| compound | symmetry | theory | result |
|---|---|---|---|
| Rb3LiTh2S6 | C2/m | r2SCAN+rVV10 shifted to the HSE06 gap | refractive index at 589 nm normal to the ab plane 2.14; b-axis refractive index at 589 nm 2.24; refractive index na at 589 nm 2.25 |
| Sr4MgRe2O12 | R-3m, No. 166 | r2SCAN shifted to the HSE06 gap | RI at 589 nm (polarization ⊥ c) 2.37; refractive index along the c axis at 589 nm 2.35 |
| BaB2O3(OH)2 | P2/c, No. 13 | r2SCAN shifted to the HSE06 gap | b-axis refractive index at 589 nm 1.67; n(589 nm) nearly ⊥ bc 1.67; refractive index at 589 nm at 9° to the c axis 1.69 |
| TlSrHoCl6 | P-31c, No. 163 | r2SCAN+rVV10 shifted to the HSE06 gap | RI at 589 nm (polarization ⊥ c) 1.78; refractive index along the c axis at 589 nm 1.76 |
| TmMgInBr6 | P-31c, No. 163 | r2SCAN+rVV10 shifted to the HSE06 gap | RI at 589 nm (polarization ⊥ c) 2.01; refractive index along the c axis at 589 nm 2.02 |
| RhPS4 | P-1 | r2SCAN+rVV10 shifted to the HSE06 gap | n(589 nm) at 40° from the b axis 2.49; refractive index at 589 nm at 44° to the c axis 3.32; n(589 nm) nearly ⊥ bc 3.51 |
| RbPd2S3 | R-3m, No. 166 | r2SCAN shifted to the HSE06 gap | RI at 589 nm (polarization ⊥ c) 4.73; refractive index along the c axis at 589 nm 2.80 |
| Na2YNpTe4 | P2/m, No. 10 | r2SCAN+rVV10 shifted to the HSE06 gap | refractive index at 589 nm normal to the ab plane 2.74; b-axis refractive index at 589 nm 3.09; refractive index na at 589 nm 3.48 |
| TlPdScCl6 | P312, No. 149 | r2SCAN+rVV10 shifted to the HSE06 gap | RI at 589 nm (polarization ⊥ c) 2.04; refractive index along the c axis at 589 nm 2.05 |
| Tl2Ni3PtSe6 | P-3m1, No. 164 | r2SCAN shifted to the HSE06 gap | RI at 589 nm (polarization ⊥ c) 5.07; refractive index along the c axis at 589 nm 4.38 |
| CoRhIO6 | P-31c, No. 163 | r2SCAN shifted to the HSE06 gap | RI at 589 nm (polarization ⊥ c) 2.62; refractive index along the c axis at 589 nm 2.29 |
| C11H13N2O5PZn | P21, No. 4 | r2SCAN+rVV10 shifted to the HSE06 gap | principal refractive index at 589 nm (27° from a) 1.69; b-axis refractive index at 589 nm 1.74; refractive index at 589 nm at 36° to the c axis 1.87 |